DFT results

B3LYP-D4/C-PCM predicts that TS1 for Ge–Si bond cleavage in Ge(SiH3)(OH)F-SiH3 (SiGe cluster model) by aqueous OH⁻ (3 further explicit waters, etchant at 1 mol/L, associative path; at this point: Ge-O forms and H transfer) has a r(Ge–Si_leaving) of 2.397 angstrom, an imaginary-mode frequency νi (magnitude) of 636 cm-1, a d(Ge–O) of the forming bond of 2.314 angstrom and a bond angle between the attacking and departing groups of 86 deg.